Computed values

Compound  Symmetry  Case  Method  Remark  Result
W(110) (clean surface)  -  dimethylbis(methylcyclopentadienyl)hafnium adsorbed on a full inhibitor layer of aniline (bound by aniline → C6H6N* + ½ H2; 2.0 per nm²), 1.48 nm² periodic slab model  r2SCAN+rVV10  -  shortest distance from the molecule's C to the surface's W 2.75 Å; height of the precursor's Hf above the undisturbed layer's top heavy atom 2.5 Å; net Bader charge of the adsorbed molecule -0.08 e
rutile TiO2 with 2 Ga for Ti and 1 O vacancy in 8 formula units  -  lowest arrangement found, (001) film at 0% biaxial strain, space group Cm, the ideal rutile cell's axes a ≤ b, single domain at 0 K and fixed strain  LDA  the same calculation in r2SCAN+rVV10 missed its lab check; functionals disagree on whether it's polar; undoped rutile TiO2 comes out much too soft  mean static permittivity 103; static permittivity normal to the film 52.8; static permittivity along a 128; static permittivity along b 128; static permittivity along c 52.9
amorphous indium gallium zinc oxide with an atomic ratio of In:Ga:Zn = 1:1:4  -  Zn atom (bonded to 4 O; 3.16 Å from the defect) at an O vacancy holding one H (charge +1; as H on metal; the missing O was bonded to 1 Ga and 3 Zn; nearest metals Ga at 1.7 Å, Zn at 1.9 Å, Zn at 2.5 Å, Zn at 2.6 Å and Zn at 3.2 Å)  LAK on r2SCAN geometries  such values missed their lab check; a learned potential made the glass; includes a lasting rearrangement of the glass  quadrupole coupling C_Q of ⁶⁷Zn 48.8 MHz
amorphous SiO2 with a methylated surface, used as a model of SiOCH, having 2.8 Si-CH3 and 1.4 OH per square nanometer  -  reaction O-H* + MoCl5 → O-MoCl4* + HCl at a full inhibitor layer of butylphosphonic acid (bound by BuPO3H2 + OH* → PC4H10O3* + H2O; 0.7 per nm²), cell footprint 1.45 nm², gas pressure set to 10 Pa  transition-state theory on r2SCAN+rVV10  not checked against measurements; one patch of a glass that a learned potential made; the slab may have a lower form; with estimated vibrations  log10 of the net rate per site in s⁻¹, ignoring competing reactions (250 °C) -16.4; log10 of the net rate per site in s⁻¹, ignoring competing reactions (400 °C) -12.7; log10 of the net rate per site in s⁻¹, ignoring competing reactions (550 °C) -10.6
aqueous reaction H2O + SiH3(OSiH3) → SiH3(OH) + SiH3(OH)  -  purely implicit solvation in pure water, undissociated molecules at 1 M  r2SCAN-D4/SMD//B3LYP-D4  checked against only a few measurements  Gibbs energy of reaction at 25 °C 5.5 kJ/mol
the reaction Ru(acac)2(CO)2* → Ru(CH3C(O)CHC(CH2)O)(acac)(CO)2* + H* on Ru(0001) precovered with 1.9 acac per nm²  -  1.59 nm² cell, acac: acetylacetonate  harmonic transition-state theory on RPBE//rev-vdW-DF2  any barrier to entering the layer is left out; may be too fast, as any rise to the separated fragments isn't counted  log10 of the reaction probability per collision from the gas (300 °C, if the layer doesn't block it) -30.0
rock-salt TiN  Fm-3m  -  RPBE + Boltzmann transport  the same calculation in r2SCAN missed its lab check; the mean free path is too short for Boltzmann transport to be reliable  phonon-limited resistivity at 295 K 18.0 μΩ cm; phonon-limited resistivity at 373 K 24.1 μΩ cm; phonon-limited resistivity at 673 K 46.1 μΩ cm
SrAg2Si2  I4/mmm, tetragonal  monocrystalline with (001) top facet, current flow along [100], zero surface specularity  r2SCAN + a Boltzmann size-effect model  not checked against measurements; its bulk resistivity comes from a calculation that missed its lab check  thin-film resistivity at 295 K (5 nm thick) 25.9 μΩ cm; thin-film resistivity at 295 K (10 nm thick) 19.6 μΩ cm; thin-film resistivity at 295 K (20 nm thick) 15.9 μΩ cm